Simulation summary

Task: estimate the unimolecular rate theory on ωB97M-V//PBE0-D3(BJ) result for gaseous Al(CH3CH(CH2)CH3)I2 (10 Pa in N2 diluent (100 Pa)) (remark: this method missed its lab check on main-group rates).
Answer: common logarithm of the total one-step unimolecular decomposition rate constant, in s⁻¹, at 100 °C -3.5, common logarithm of the total one-step unimolecular decomposition rate constant, in s⁻¹, at 200 °C -0.1, common logarithm of the total one-step unimolecular decomposition rate constant, in s⁻¹, at 300 °C 2.1, common logarithm of the total one-step unimolecular decomposition rate constant, in s⁻¹, at 400 °C 3.7 and T at which k_uni,tot = 0.01 s⁻¹ (one-step decomposition) 140 °C

Task: estimate the GGA-PBEsol result for the Ru-rich (1 1 1) antiphase boundary with displacement vector 1/2[1 -1 1] in CsCl-type RuAl (remark: not checked against measurements).
Answer: antiphase boundary (APB) energy in equilibrium with elemental Al 2.051 J m-2

Q: What does HSE06 + transition-state theory with a kT/h prefactor give for a regular Hf-O bond near the interface of monoclinic HfO2(001) on amorphous SiO2 (0.3 Å into the monoclinic HfO2 from interface 1, total charge 0, reaction: Hf-O + NH3 → Hf-NH2 + H-O) (remark: one path at one site in one model; not checked against measurements)?
A: The base-10 logarithm of the zero-point-corrected forward rate in s⁻¹ at 125 °C is -14.2, the base-10 logarithm of the zero-point-corrected forward rate in s⁻¹ at 400 °C is -2.9, the log10 of the ZPE-corrected reverse rate constant in s⁻¹ at 125 °C is 3.2 and the log10 of the ZPE-corrected reverse rate constant in s⁻¹ at 400 °C is 7.4.

Q: What does HSE06 hybrid DFT give for substitutional Cr on the Si site (CrSi) in alpha-quartz SiO2 in P3_221, trigonal (charge 0, spin 1, about C2 symmetry, nucleus: Cr with 4 O at 1.74 Å, part of the defect and with the most spin) (remark: transition-metal guests' couplings missed their lab check; the orbital term is left out, and may be large)?
A: The smallest-magnitude principal value of the ⁵³Cr hyperfine tensor is 25.1 MHz, the second-strongest principal component of the chromium-53 hyperfine interaction is 26.1 MHz, the ⁵³Cr hyperfine tensor eigenvalue with the largest absolute value is 26.2 MHz and the core spin-polarisation contribution to the ⁵³Cr Fermi contact term is 50.0 MHz.